compound & symmetry & theory & result \\
\hline
TaNiIr & Cmcm & DFT-r2SCAN & magnitude of C$_Q$(Ni) 7.90 MHz; frequency of the uppermost Ni NQR line 4.19 MHz \\
GeMoTe$_6$ & C2/m & r2SCAN+rVV10 & magnitude of C$_Q$(Mo) 1.17 MHz; frequency of the uppermost Mo NQR line 0.352 MHz \\
Mn$_2$PdAu$_2$ & C2/m & DFT-r2SCAN & magnitude of C$_Q$(Pd) 93.3 MHz; frequency of the uppermost Pd NQR line 25.3 MHz \\
ScMnSb2 & P4/nmm & DFT-r2SCAN & magnitude of C$_Q$(Mn) 3.27 MHz; frequency of the uppermost Mn NQR line 0.982 MHz \\
In3O3N & R-3m & DFT-r2SCAN & magnitude of C$_Q$(N) 1.40 MHz; frequency of the uppermost N NQR line 1.05 MHz \\
Mg2Pd2Al & C2/c & DFT-r2SCAN & magnitude of C$_Q$(Pd) 204 MHz; frequency of the uppermost Pd NQR line 60.7 MHz; EFG V$_{zz}$ (Al) -3.30 ×10²¹ V/m²; Al-site field-gradient asymmetry parameter 0.32; magnitude of C$_Q$(Al) 11.7 MHz; frequency of the uppermost Al NQR line 3.44 MHz \\
Ca$_8$CuGa$_2$ & C2/m & DFT-r2SCAN & magnitude of C$_Q$(Ga) 20.5 MHz; frequency of the uppermost Ga NQR line 10.7 MHz \\
PbCeBr6 & R-3 & r2SCAN+rVV10 & magnitude of C$_Q$(Br) 106 MHz; frequency of the uppermost Br NQR line 55.5 MHz \\
SrLaCuSeS$_2$ & Cmcm & r2SCAN+rVV10 & magnitude of C$_Q$(La) 25.9 MHz; frequency of the uppermost La NQR line 5.52 MHz; EFG V$_{zz}$ (Cu) -1.98 ×10²¹ V/m²; Cu-site field-gradient asymmetry parameter 0.76; magnitude of C$_Q$(Cu) 10.5 MHz; frequency of the uppermost Cu NQR line 5.74 MHz \\
ScZrPd$_4$Ga$_2$ & P$\bar{6}$m2 & DFT-r2SCAN & magnitude of C$_Q$(Zr) 23.2 MHz; frequency of the uppermost Zr NQR line 6.96 MHz; EFG V$_{zz}$ (Ga) 10.5 ×10²¹ V/m²; Ga-site field-gradient asymmetry parameter 0.00; magnitude of C$_Q$(Ga) 43.2 MHz; frequency of the uppermost Ga NQR line 21.6 MHz \\
NiPdCu & I4mm & DFT-r2SCAN & magnitude of C$_Q$(Pd) 30.4 MHz; frequency of the uppermost Pd NQR line 9.10 MHz; EFG V$_{zz}$ (Cu) 0.27 ×10²¹ V/m²; Cu-site field-gradient asymmetry parameter 0.08; magnitude of C$_Q$(Cu) 1.45 MHz; frequency of the uppermost Cu NQR line 0.727 MHz \\
MgTaB$_4$ & Immm & DFT-r2SCAN & magnitude of C$_Q$(Ta) 574 MHz; frequency of the uppermost Ta NQR line 123 MHz; EFG V$_{zz}$ (B) 0.77 ×10²¹ V/m²; B-site field-gradient asymmetry parameter 0.31; magnitude of C$_Q$(B) 0.753 MHz; frequency of the uppermost B NQR line 0.383 MHz \\
K$_4$BeAs$_2$ & R$\bar{3}$m & r2SCAN+rVV10 & magnitude of C$_Q$(As) 26.4 MHz; frequency of the uppermost As NQR line 13.2 MHz \\
BaPdPtGe2 & I-4m2 & DFT-r2SCAN & magnitude of C$_Q$(Pd) 66.1 MHz; frequency of the uppermost Pd NQR line 19.8 MHz; EFG V$_{zz}$ (Ge) 6.66 ×10²¹ V/m²; Ge-site field-gradient asymmetry parameter 0.23; magnitude of C$_Q$(Ge) 31.6 MHz; frequency of the uppermost Ge NQR line 5.24 MHz \\
CaAuGaAl$_2$ & I4mm & DFT-r2SCAN & magnitude of C$_Q$(Ga) 7.79 MHz; frequency of the uppermost Ga NQR line 3.89 MHz; EFG V$_{zz}$ (Al) -0.93 ×10²¹ V/m²; Al-site field-gradient asymmetry parameter 0.04; magnitude of C$_Q$(Al) 3.31 MHz; frequency of the uppermost Al NQR line 0.994 MHz \\
CaTh(PO4)2 & P-1 & DFT-r2SCAN & magnitude of C$_Q$(Th) 1691 MHz; frequency of the uppermost Th NQR line 462 MHz \\